Calculated properties

PET-OMat-S (machine-learned potential) gives Nb8Mn [I4/mmm] a heat of formation of 0.0 eV/atom.
PET-OMat-S (machine-learned potential) predicts that LiTmNiSn [F-43m] has a heat of formation of -0.6 eV/atom.
rev-vdW-DF2 predicts that MoOBr4 [I4] has a heat of formation of -1.1 eV/atom.
MACE-MPA-0 (machine-learned potential) gives Au2Cu3NiIn2 [Amm2] a heat of formation of 0.0 eV/atom.
SevenNet-l3i5 (machine-learned potential) gives WSb2 [I4/mcm] a heat of formation of 0.3 eV/atom.
GGA-PBEsol predicts that Na2AgBiS4 [P4/n] (P-4 order with 33% unlike pairs) has a heat of formation of -0.4 eV/atom.
mBEEF predicts that Mg5Pt6Al [Immm] (remark: doubtful: it includes the strain energy of another functional's geometry) has a heat of formation of -1.0 eV/atom.
r²SCAN+rVV10 gives Tl2MnSiS4 [I-42m] a heat of formation of -0.8 eV/atom.
MS-B86bl predicts that Mg3ZnSe2Te2 [Pmm2] (remark: doubtful: it includes the strain energy of another functional's geometry) has a heat of formation of -0.9 eV/atom.
SevenNet-l3i5 (machine-learned potential) predicts that MnPtCo2 [P4/mmm] has a heat of formation of -0.1 eV/atom.
r²SCAN-L predicts that Ta4Nb3W [P4/mmm] (remark: doubtful: it includes the strain energy of another functional's geometry) has a heat of formation of 0.0 eV/atom.
PET-OMAD-S (machine-learned potential) predicts that Cu3AgCd2Si2S8 [C2] has a heat of formation of -0.5 eV/atom.
GAM gives SrCo3B [Imma] a heat of formation of 0.4 eV/atom.
GGA-PBEsol gives SrNiCoSn2 [P4/nmm] a heat of formation of -0.3 eV/atom.
GGA-PBEsol gives In4BAs3Sb2 [Cm] a heat of formation of 0.0 eV/atom.
GGA-PBEsol gives Ti2ZnO [Cmcm] a heat of formation of -1.4 eV/atom.
rVV10 gives FeSnPb2O6 [R-3] (R-3 order with 0% unlike pairs) (remark: doubtful) a heat of formation of -1.4 eV/atom.
SevenNet-0 (machine-learned potential) gives Cu8Ti3 [C2/m] a heat of formation of -0.1 eV/atom.
GGA-PBEsol gives CeGaO3 [R-3c] a heat of formation of -2.6 eV/atom.
r2SCAN meta-GGA predicts that LiBiOSe [P4/nmm] has a heat of formation of -1.2 eV/atom.
SevenNet-l3i5 (machine-learned potential) gives PdNiGe2 [P4mm] a heat of formation of -0.2 eV/atom.
rSCAN gives TlVBr6 [F-43m] a heat of formation of -0.9 eV/atom.
AM05 gives AuCuBi2O2Se2 [P-4m2] (remark: doubtful: it includes the strain energy of another functional's geometry) a heat of formation of -0.5 eV/atom.
GGA-PBEsol gives La2Ag2AlInGa4 [Pmm2] a heat of formation of -0.5 eV/atom.